Calculated properties

Calculations on MgCo₂MnO₆ (R3) with r2SCAN+U yield a crystallographic density Dx of 5.38 g/cc and a signed distance to the hull of all other phases (positive above) of 61 meV atom⁻¹.
Calculations on LiMgGa₁₀O₁₆ (C222₁) (wavelength: 633, thickness: 10) with GGA-PBEsol yield a color coordinate a* of -4, a b* of -8, a CIELAB chroma C*ab of 9, a planar-surface αs of 74 %, a daylight transmittance at a film thickness of 10 nm of 97 % and a hyperbolic window width ΔE of 0.00 eV.
Calculations on Ta₂Ru₄CuGe (P4/mmm) with r²SCAN yield a net spin moment of 0.00 Bohr magnetons per atom.
With Boltzmann equation in r2SCAN+U, we obtain for V₂Si₄O₁₁ (P1) (temperature: 300) a mean fractional phonon linewidth ⟨Γ/ω⟩ at T = 300 K from r²SCAN+U of 1.1 % and a κC/(κP + κC) at T = 300 K (r2SCAN+U phonon BTE) of 3.77 %.
With r²SCAN, we obtain for NaYPt2 (Fm-3m) a net spin moment of 0.00 Bohr magnetons per atom.
Calculations on WO₃ (I23) with r²SCAN yield a crystallographic density Dx of 7.19 g/cc, a signed distance to the hull of all other phases (positive above) of -47 meV atom⁻¹ and an energy of cohesion of 6.43 eV per atom. In experiments on WO3 (P21/c), the density is 7.16 g/cm³ (crystalline, approximate) and the cohesive energy is 2439.8 kJ/mol (standard enthalpy of atomisation at 298 K).
Calculations on GdAu₃O₆ (I4₁/a) with r²SCAN yield a modulus of elasticity in shear of 45 GPa and an elastic modulus of 117 GPa.
Calculations on VMnCo2Sb2 (P-4m2) with r²SCAN yield a mean atomic volume of 16.3 Å^3/atom.
Calculations on the (101) surface of YMgScS4 (Imma) with r²SCAN yield a surface formation energy of 0.81 J/m².
Calculations on chalcopyrite CuGaSe₂ with r²SCAN yield a modulus of elasticity in shear of 32 GPa and an elastic modulus of 84 GPa.
Calculations on Ta₃AsSe₂ (P6̄2m) with GGA-PBEsol yield a mean atomic volume of 17.1 Å^3/atom.
Calculations on In₃AsSe (R3m) with r²SCAN yield a modulus of elasticity in shear of 24 GPa and an elastic modulus of 61 GPa.
Calculations on BiPtSe (P2₁3) with r2SCAN, intrinsic part, bands filled at 300 K yield a spin Hall conductivity (r2SCAN) of 283 ħ/e S/cm.
With r²SCAN, we obtain for SrPbLa2Ga2O8 (P21) a net spin moment of 0.00 Bohr magnetons per atom.
With r2SCAN+rVV10, we obtain for Y₃Te₂I (P3̄m1) a crystallographic density Dx of 6.06 g/cc, an energy of cohesion of 4.46 eV per atom and a density of states at the Fermi level of 0.785 per eV per atom.
With optB86b-vdW, we obtain for AgBiTi₂O₆ (R3) a crystallographic density Dx of 7.08 g/cc and a signed distance to the hull of all other phases (positive above) of 54 meV atom⁻¹.
Calculations on AgBi₃O₆ (P2₁/c) with r²SCAN yield a modulus of elasticity in shear of 20 GPa and an elastic modulus of 52 GPa.
With vdW-DF-cx, we obtain for ThPa₂Te₃ (Cmcm) a crystallographic density Dx of 10.95 g/cc, a signed distance to the hull of all other phases (positive above) of 153 meV atom⁻¹ and a density of states at the Fermi level of 1.93 per eV per atom.
Calculations on Te₃Se₃ (Cm) with r2SCAN+rVV10 yield a net spin moment of 0.00 Bohr magnetons per atom.
With r2SCAN+rVV10, we obtain for PtAuTe₄ (C2/m) a crystallographic density Dx of 9.79 g/cc, a signed distance to the hull of all other phases (positive above) of 9 meV atom⁻¹, an energy of cohesion of 3.57 eV per atom and a density of states at the Fermi level of 0.36 per eV per atom.
Calculations on Sr₆YGa(BO₃)₆ (R3̄) with r²SCAN yield a crystallographic density Dx of 4.40 g/cc, a signed distance to the hull of all other phases (positive above) of -16 meV atom⁻¹ and an energy of cohesion of 6.36 eV per atom.
With r²SCAN, we obtain for AcN (P6₃mc) a bulk modulus of 80 GPa.
Calculations on Y₂Sn₃Te₆ (C2/m) with r2SCAN+rVV10 yield a wavenumber of the softest optical phonon of 17 cm^-1 and a frequency of the highest optical mode at the Γ point (LO–TO splitting included) of 166 cm^-1.
With r²SCAN, we obtain for Ag₂InAlTe₄ (P222₁) a crystallographic density Dx of 5.56 g/cc, a signed distance to the hull of all other phases (positive above) of 2 meV atom⁻¹ and an energy of cohesion of 3.01 eV per atom.
With r²SCAN, we obtain for Ba₂Si₃Te₂O₁₂ (Fdd2) a ΔEf of -2.46 eV per atom.
Calculations on a (110) slab of Li₂Ti₃Pd₂AgIn₃ (Imm2) with r²SCAN yield a surface formation energy of 1.34 J/m².
Calculations on TiNb₂O₃ (P4/mmm) with r²SCAN yield a mean atomic volume of 12.1 Å^3/atom.
With perturbation theory (r2SCAN), we obtain for KInSb₄ (Fdd2) (temperature: 300, bands: hse06, carriers: electrons, doping: 19) an ε∞ used in AMSET of 16.8.
Calculations on Li₂AlC (R3m) (spin-paired calculation) with r²SCAN yield a crystallographic density Dx of 1.37 g/cc, an energy of cohesion of 3.58 eV per atom and a density of states at the Fermi level of 0.368 per eV per atom.
Calculations on CuO (C2/c) with r2SCAN+U yield a site magnetic moment (max.) of 0.63 μB, a spontaneous magnetization of 0.00 T and an energy gain of the FM state over the most stable alternative spin configuration of -44 meV per magnetic atom. Experiment gives CuO (monoclinic, C2/c) an ordered moment of 0.6 μB (for Cu).
Calculations on a (100) slab of TlPO₃ (P4̄2₁c) with r²SCAN yield a surface formation energy of 0.18 J/m².
With r²SCAN, we obtain for Ca₂BeN₂ (I4/mmm) a ΔEf of -1.16 eV per atom.